Computed values

With rev-vdW-DF2, we obtain for SnPtS2Se2 (P-3m1, no. 164) (+1% biaxial strain in the (0001) plane) (remark: doubtful: it relaxed to a cell whose proportions differ from the given one's by over 8%) a density of states within about 0.2 eV of the Fermi energy of 0.154 states/eV per atom, a strain energy of 1.797 meV/atom and a mean biaxial stress (tension positive) of 1.256 GPa.
Calculations on half-Heusler HfPdSn (F-43m, no. 216) (at 1.5 GPa) with HSE06 yield a calculated minimum direct band gap of 1.770 eV.
With MACE-MPA-0 (machine-learned potential), we obtain for GdSc5TeO12 (P1) a Hill shear modulus of 69.95 GPa, an E_VRH of 181.8 GPa, a Γ-point frequency of the computational cell's topmost phonon branch of 682.4 cm^-1, an E_mix (ref. Gd6TeO12 and Sc6TeO12, both R-3) of 11.97 meV/atom, a νH of 0.300 and a longitudinal sound speed in the polycrystalline material of 6.979 km s⁻¹.
With HSE06, we obtain for Mg2YPd2 (I4/mmm) a formation energy of -0.74 eV atom⁻¹.